First-principles data

1. a free-standing (101) film of 6 cation layers cut from tetragonal (P42/nmc) ZrO2, indexed on a 3.6 × 3.6 × 5.2 Å cell, 1×2 cell, bare, doped with 2 Al for Zr and 1 O vacancy per 91 Å² cell, dopants in the middle layers: LDA on r2SCAN+rVV10 geometries (remark: not checked against measurements) Al incorporation energy with corundum as the source and monoclinic ZrO2 as the sink 1.051 eV per Al, absolute value of the change in the vacuum potential jump on dopant incorporation 0.24 eV